Simulation summary

Crystal	Symmetry	System	Theory	Remark	Result
amorphous In-Ga-Zn-O (In:Ga:Zn = 1:3:2)	-	O atom (neighbours Zn at 1.85 Å (which has 4 O), Ga at 1.85 Å (4 O), Ga at 1.88 Å (4 O)), non-defective cell, melt-quench realization 4	HSE06 ΔSCF on r²SCAN geometries	not checked against measurements; a learned potential made the glass	O 1s chemical shift in binding energy, referenced to the average of all O sites in the defect-free film 0.76 eV
non-crystalline In-Ga oxide of metal composition In:Ga = 1:2	-	O atom (neighbours Ga at 1.83 Å (which has 5 O), Ga at 1.86 Å (4 O), In at 2.37 Å (3 O); 3.74 Å from the defect) at an O vacancy holding one H (charge -1; as H on metal; the missing O was bonded to 1 In and 3 Ga; nearest metals In at 2.0 Å, Ga at 2.1 Å, Ga at 2.2 Å, Ga at 2.4 Å and Ga at 3.2 Å)	LAK ΔSCF on r²SCAN geometries	not checked against measurements; a learned potential made the glass; metals trap two of the electrons, and in HSE06 such forms are almost never as stable as charge +1; without the cell's charged background, about 0.2 eV higher per unit of positive charge	O 1s chemical shift in binding energy, referenced to the average of all O sites in the defect-free film -0.33 eV
HfZrO4	Pc	Ge on Hf's site, polar orthorhombic phase, Hf and Zr in alternate (001) planes, charge -2, atom: O with 2 Zr at 2.06 to 2.18 Å, 1 Hf at 2.07 Å and 1 Ge at 2.66 Å, 2.7 Å from the defect	HSE06 ΔSCF on r²SCAN geometries	such values missed their lab check	O 1s BE shift referenced to the same crystallographic site in the pristine host -1.05 eV; O 1s core-level binding energy shift relative to the average over O sites in the perfect crystal -0.80 eV
TiN(001)/a-HfO₂/TiN(001) (+5.2 O/nm²)	-	O atom (bonded to 1 B at 1.42 Å, 1 Ti at 2.06 Å and 1 Hf at 2.12 Å; bonded to the added B; 1.9 Å into the amorphous HfO2 from the electrode's outer plane) at interstitial B (2.4 Å into the amorphous HfO2 from the electrode's outer plane) in a stack	LAK ΔSCF on r²SCAN geometries	atoms' shifts narrowly missed their lab check; one small model of the interface; the stack has a lower, rebuilt form; includes a wider rearrangement of the stack	XPS binding-energy shift of O 1s from the same atom's defect-free value 1.70 eV
InGaZnO4	P2/m	Zr on Ga's site, Ga and Zn ordered in rows, charge +1, atom: O with 1 Ga at 1.89 Å, 2 Zn at 2.03 to 2.04 Å and 1 Zr at 2.21 Å, 2.2 Å from the defect	PBEsol ΔSCF on r²SCAN geometries	such values missed their lab check	O 1s BE shift referenced to the same crystallographic site in the pristine host 0.67 eV; O 1s core-level binding energy shift relative to the average over O sites in the perfect crystal 0.77 eV
amorphous Ga-Zn oxide (Ga:Zn = 1:1)	-	hydroxyl's O at interstitial H (charge +1)	LAK ΔSCF on r²SCAN geometries	a learned potential made the glass; without the cell's charged background, about 0.2 eV higher per unit of positive charge; some sites include a lasting rearrangement of the glass	average O 1s binding energy shift of 7 sites with respect to the O average in the defect-free film 1.63 eV; ΔBE(O 1s) relative to the O mean in the defect-free film (min of 7 sites) 1.15 eV; O 1s chemical shift with respect to the average O 1s binding energy in the defect-free film, highest of 7 sites 2.11 eV
amorphous Al2O3 on amorphous SiO2	-	O atom (bonded to 2 Si at 1.60 to 1.61 Å with an angle of 141°; 6.3 Å into the amorphous SiO2 from the interface) in a stack	PBEsol ΔSCF on HSE06 geometries	atoms' shifts narrowly missed their lab check; one small model of the interface; includes this model's interface dipole	O 1s BE shift (reference: mean peak position inside the amorphous Al₂O₃ film) 0.78 eV; initial-state O 1s core-level shift with respect to the average line position inside the a-Al₂O₃ 0.09 eV; electronic relaxation contribution to the O 1s BE shift from the average over interior oxygen atoms of the amorphous Al₂O₃ 0.69 eV
amorphous In-Ga-Zn oxide (In:Ga:Zn = 1:1:4)	-	O atom (of those within 4 Å) whose 1s level changes most at an O vacancy holding one H (charge -1; with two electrons trapped on metals)	r²SCAN ΔSCF	not checked against measurements; a learned potential made the glass; without the cell's charged background, about 0.2 eV higher per unit of positive charge; most sites may ionize in a larger cell; some sites include a lasting rearrangement of the glass; most sites are probably less stable than at charge +1	average O 1s binding energy shift of 12 sites with respect to the O average in the defect-free film -0.48 eV; ΔBE(O 1s) relative to the O mean in the defect-free film (min of 12 sites) -1.39 eV; O 1s chemical shift with respect to the average O 1s binding energy in the defect-free film, highest of 12 sites 0.37 eV
HfO2/nitrided SiO2 on Si(001)	-	O atom (bonded to 2 Si at 1.65 to 1.66 Å with an angle of 142°; 1.7 Å from the defect's centre; 0.1 Å into the amorphous SiO2 from the Si/SiO2 interface at the channel's upper face) at a Si dangling bond (backed by two Si and one O) (charge 0; spin moment 1 μB; 0.4 Å into the Si from the Si/SiO2 interface at the channel's upper face) in a stack	HSE06 ΔSCF	atoms' shifts narrowly missed their lab check; one small model of the interface; the mean of any spin-split line	XPS binding-energy shift of O 1s from the same atom's defect-free value -0.07 eV
antiferrodistortive strontium titanium trioxide	-	atom: O with 2 Ti at 1.96 Å and 4 Sr at 2.76 Å	r²SCAN ΔSCF	such values missed their lab check	O 1s core-level binding energy shift relative to the average over O sites in the perfect crystal 0.01 eV
amorphous In-Ga-Zn-O (In:Ga:Zn = 2:2:1)	-	O atom (of a hydroxyl; neighbours Ga at 1.86 Å (which has 4 O), In at 2.09 Å (6 O); H at 1.034 Å; 1.03 Å from the defect) at interstitial H (charge +1; as a hydroxyl; nearest metals Ga at 2.5 Å, Ga at 2.5 Å, In at 2.6 Å, Ga at 2.7 Å and In at 3.1 Å)	HSE06 ΔSCF on r²SCAN geometries	a learned potential made the glass; without the cell's charged background, about 0.2 eV higher per unit of positive charge	O 1s chemical shift in binding energy, referenced to the average of all O sites in the defect-free film 1.03 eV
amorphous SiO2 on amorphous InGaZnO4	-	O atom (bonded to 2 Ga at 1.84 to 1.85 Å and 1 In at 2.37 Å; 1.9 Å from the defect's centre; 3.8 Å into the amorphous InGaZnO4 from the interface) at a Ga vacancy with added H (charge 0; 2.8 Å into the amorphous InGaZnO4 from the interface) in a stack	HSE06 ΔSCF	atoms' shifts narrowly missed their lab check; one small model of the interface; includes a wider rearrangement of the stack	oxygen 1s binding energy minus its average over the interior of the amorphous InGaZnO₄ lacking the defect -0.05 eV
orthorhombic Hf₀.₅Zr₀.₅O₂(100) slab supported on non-crystalline SiO₂	-	O atom (bonded to 2 Si at 1.60 to 1.63 Å with an angle of 139°; 2.0 Å into the amorphous SiO2 from the interface) in a stack	HSE06 ΔSCF	atoms' shifts narrowly missed their lab check; one small model of the interface; the alloy is an ordered stand-in; includes this model's interface dipole	shift in oxygen 1s binding energy from the average for atoms inside the orthorhombic-phase Hf₀.₅Zr₀.₅O₂ 1.05 eV
Ru(0001) (clean surface)	-	O atom (bonded to H and C, and to Ru of the surface) of intact adsorbed MeOH, coverage = 0.99/nm2	RPBE ΔSCF on r²SCAN+rVV10 geometries	not checked against measurements	core-level O 1s binding-energy shift (relative to O bonded to H and C in gaseous MeOH, after adding the adsorbate-free surface's work function) -1.16 eV
4H-SiC(0001), with one H on each top Si atom	-	O atom (in H2O, which has no bond to the surface; bonded to 2 H; accepting an H bond from O) of reacted H2O2 (split into OH (with H from the slab, on Si) and H2O (with no bond to the surface)), coverage 1.02 per nm²	r²SCAN ΔSCF on r²SCAN+rVV10 geometries	not checked against measurements; other products may be lower	ΔEB(O 1s) relative to gas-phase H₂O₂ (O bonded to H and O) -1.59 eV; initial-state part of the O 1s shift (relative to O bonded to H and O in gaseous H2O2) -0.42 eV; final-state (screening) part of the O 1s shift (relative to O bonded to H and O in gaseous H2O2) -1.17 eV
α-cristobalite SiO₂(101) surface with 4.9 single silanol groups per nm²	-	O atom (in C4H10AlO4; bonded to O and C; accepting an H bond from O) of the adsorbed product of the step O-AlMe(OiPr)* + O3 → O-Al(OiPr)(CH2-OOOH)* (earlier: AlMe2(OiPr) monomer binds at O-H and loses Me as CH4), coverage = 0.61/nm2	PBEsol ΔSCF on r²SCAN+rVV10 geometries	not checked against measurements; the product may have lower forms	O 1s core-level shift with respect to O bound to another O in gaseous O₃ -1.66 eV
amorphous In-Ga-Zn-O (In:Ga:Zn = 2:1:2)	-	O atom (neighbours Ga at 1.82 Å (which has 4 O), Zn at 1.99 Å (4 O), In at 2.06 Å (5 O)), non-defective cell, melt-quench realization 1	LAK ΔSCF on r²SCAN geometries	not checked against measurements; a learned potential made the glass	O 1s chemical shift in binding energy, referenced to the average of all O sites in the defect-free film -0.10 eV
amorphous In-Ga-Zn-O (In:Ga:Zn = 3:1:1)	-	O atom (neighbours Ga at 1.81 Å (which has 5 O), In at 2.13 Å (6 O), In at 2.18 Å (6 O)), non-defective cell, melt-quench realization 1	LAK ΔSCF on r²SCAN geometries	not checked against measurements; a learned potential made the glass	O 1s chemical shift in binding energy, referenced to the average of all O sites in the defect-free film -0.02 eV
CoSi₂(111) (bare, Si-Co-Si termination)	-	O atom (in C5MoO5; bonded to C; one of 5 alike) of reacted Mo(CO)6 (split into C5MoO5 (on Co and Si) and CO (on Co)), coverage = 0.91/nm2	PBEsol ΔSCF on r²SCAN+rVV10 geometries	not checked against measurements; other products may be lower; a charge-transfer final state, so the main line may lie higher	core-level shift (CLS) of O 1s, after addition of the surface's pre-adsorption work function, with respect to O bound to C in the free hexacarbonylmolybdenum(0) molecule -2.04 eV
amorphous Al2O3 on amorphous InGaZnO4	-	O atom (bonded to 1 H at 0.97 Å, 1 Ga at 1.86 Å and 1 Al at 2.06 Å; bonded to the added H; 0.7 Å into the amorphous InGaZnO4 from the interface) at an O vacancy with added 2 H (charge +4; 1.8 Å into the amorphous InGaZnO4 from the interface) in a stack	PBEsol ΔSCF on HSE06 geometries	atoms' shifts narrowly missed their lab check; one small model of the interface; includes a wider rearrangement of the stack; atoms move off their sites; the passivant doesn't stay bonded at the defect; the defect has rebonded away from its first site	oxygen 1s binding energy minus its average over the interior of the amorphous InGaZnO₄ lacking the defect 2.77 eV; O 1s core-level shift in the initial-state approximation, relative to the average for atoms inside the amorphous InGaZnO₄ in the absence of the defect 1.61 eV; core-hole relaxation contribution to the O 1s chemical shift vs. the defect-free a-InGaZnO₄ interior average 1.16 eV
hydroxylated MgO(111) surface with 13.1 bridging OH groups per nm²	-	O atom (in CH3O3S; bonded to S, and to 3 Mg of the surface) of the adsorbed product of the step OH* + MeSO3H → O3SMe* + H2O, coverage = 1.09/nm2	PBEsol ΔSCF on r²SCAN+rVV10 geometries	not checked against measurements; the product may have lower forms	chemical shift ΔEb of the O 1s photoelectron line against S-bonded O in methanesulphonic acid vapour -2.98 eV
non-crystalline In-Ga oxide of metal composition In:Ga = 3:1	-	O atom (of a hydroxyl; neighbours In at 2.10 Å (which has 5 O), In at 2.24 Å (6 O); H at 0.982 Å; 0.98 Å from the defect) at interstitial H (charge -1; as a hydroxyl; nearest metals In at 2.5 Å, In at 2.5 Å, In at 2.8 Å, In at 3.0 Å and In at 3.1 Å)	HSE06 ΔSCF on r²SCAN geometries	a learned potential made the glass; it may ionize in a larger cell; metals trap two of the electrons, and in HSE06 such forms are almost never as stable as charge +1; includes a lasting rearrangement of the glass; without the cell's charged background, about 0.2 eV higher per unit of positive charge	O 1s chemical shift in binding energy, referenced to the average of all O sites in the defect-free film 0.53 eV
amorphous HfO₂ surface at a coverage of 6.7 OH per nm²	-	O atom (bonded to C, and to Hf of the surface) of intact adsorbed tBuCOOH, coverage = 0.84/nm2	r²SCAN ΔSCF on r²SCAN+rVV10 geometries	not checked against measurements; one small patch, and a learned potential made the glass; at best metastable, as a reacted form is lower	core-level O 1s binding-energy shift (relative to O bonded to C in gaseous tBuCOOH) -0.75 eV; initial-state part of the O 1s shift (relative to O bonded to C in gaseous tBuCOOH) 0.72 eV; final-state (screening) part of the O 1s shift (relative to O bonded to C in gaseous tBuCOOH) -1.47 eV
amorphous In-Ga-Zn-O (In:Ga:Zn = 2:1:3)	-	O atom (of a hydroxyl; neighbours Zn at 2.07 Å (which has 5 O), In at 2.23 Å (6 O), In at 2.30 Å (6 O); H at 0.986 Å; 0.99 Å from the defect) at interstitial H (charge +1; as a hydroxyl; nearest metals In at 2.3 Å, Zn at 2.5 Å, In at 2.6 Å, Zn at 3.0 Å and In at 3.1 Å)	HSE06 ΔSCF on r²SCAN geometries	a learned potential made the glass; without the cell's charged background, about 0.2 eV higher per unit of positive charge	O 1s chemical shift in binding energy, referenced to the average of all O sites in the defect-free film 1.02 eV
bare TiN(100)	-	O atom (bonded to C, and to Ti of the surface) of intact adsorbed EtCOOH, coverage 0.86 per nm²	r²SCAN ΔSCF on r²SCAN+rVV10 geometries	not checked against measurements; at best metastable, as a reacted form is lower	core-level O 1s binding-energy shift (relative to O bonded to C in gaseous EtCOOH, after adding the adsorbate-free surface's work function) -2.60 eV; initial-state part of the O 1s shift (relative to O bonded to C in gaseous EtCOOH, after adding the adsorbate-free surface's work function) 0.63 eV; final-state (screening) part of the O 1s shift (relative to O bonded to C in gaseous EtCOOH, after adding the adsorbate-free surface's work function) -3.23 eV
Pt(111) (clean surface)	-	O atom (in C8H10O2Ru; bonded to C; one of 2 alike) of the adsorbed product of the step Ru(dmbd)(CO)3 → Ru(dmbd)(CO)2* + CO* (dmbd = 2,3-dimethylbutadiene), coverage = 0.94/nm2	RPBE ΔSCF on r²SCAN+rVV10 geometries	not checked against measurements; the program warned about the relaxation's electronic state; the product may have lower forms	O 1s binding energy plus the adsorbate-free surface's work function, minus the 1s binding energy of O bonded to C in gas-phase Ru(dmbd)(CO)₃ -2.42 eV
amorphous In-Ga-Zn-O (In:Ga:Zn = 1:3:6)	-	O atom (neighbours Ga at 1.90 Å (which has 5 O), Zn at 1.91 Å (4 O), Zn at 2.01 Å (5 O), Zn at 2.22 Å (4 O)), non-defective cell, melt-quench realization 4	HSE06 ΔSCF on r²SCAN geometries	not checked against measurements; a learned potential made the glass	O 1s chemical shift in binding energy, referenced to the average of all O sites in the defect-free film 0.04 eV
SiO2 on Si(001) under 1.5% biaxial tension	-	O atom (bonded to 2 Si at 1.61 to 1.64 Å with an angle of 165°; 1.6 Å from the defect's centre; 0.3 Å into the amorphous SiO2 from the interface) at a Si dangling bond (backed by two Si and one O) (charge 0; spin moment 1 μB; 0.8 Å into the Si from the interface) in a stack	r²SCAN ΔSCF on HSE06 geometries	atoms' shifts narrowly missed their lab check; one small model of the interface; the mean of any spin-split line	XPS binding-energy shift of O 1s from the same atom's defect-free value -0.05 eV
non-crystalline In-Zn oxide of metal composition In:Zn = 1:1	-	O atom (of a hydroxyl; neighbours In at 2.25 Å (which has 5 O), In at 2.31 Å (5 O), In at 2.50 Å (5 O); H at 0.973 Å; 0.97 Å from the defect) at interstitial H (charge -1; as a hydroxyl; nearest metals In at 2.6 Å, Zn at 2.6 Å, In at 2.6 Å, Zn at 2.7 Å and In at 2.9 Å)	r²SCAN ΔSCF	a learned potential made the glass; it may ionize in a larger cell; metals trap two of the electrons, and in HSE06 such forms are almost never as stable as charge +1; without the cell's charged background, about 0.2 eV higher per unit of positive charge	O 1s chemical shift in binding energy, referenced to the average of all O sites in the defect-free film 1.07 eV
non-crystalline Ga-Zn oxide of metal composition Ga:Zn = 5:1	-	O atom (neighbours Ga at 1.76 Å (which has 3 O), Ga at 1.79 Å (4 O); 2.21 Å from the defect) at an O vacancy holding one H (charge +1; as H on metal; the missing O was bonded to 3 Ga; nearest metals Ga at 1.7 Å, Ga at 1.8 Å, Ga at 2.2 Å, Ga at 3.5 Å and Ga at 3.5 Å)	HSE06 ΔSCF on r²SCAN geometries	not checked against measurements; a learned potential made the glass; without the cell's charged background, about 0.2 eV higher per unit of positive charge	O 1s chemical shift in binding energy, referenced to the average of all O sites in the defect-free film -0.54 eV
orthorhombic HfO2(100) on amorphous SiO2	-	O atom (bonded to 3 Hf at 2.03 to 2.16 Å; 5.7 Å into the orthorhombic HfO2 from the interface) in a stack	r²SCAN ΔSCF on HSE06 geometries	atoms' shifts narrowly missed their lab check; one small model of the interface	shift in oxygen 1s binding energy from the average for atoms inside the orthorhombic-phase HfO₂ -0.21 eV
β-gallium sesquioxide	No. 12	nitrogen interstitial, charge -1, on the O site with 3 Ga at 1.84 to 1.94 Å, atom: O with 1 N at 1.44 Å and 2 Ga at 1.98 Å, part of the defect	HSE06 ΔSCF on r²SCAN geometries	such values missed their lab check	O 1s core-level binding energy shift relative to the average over O sites in the perfect crystal -0.35 eV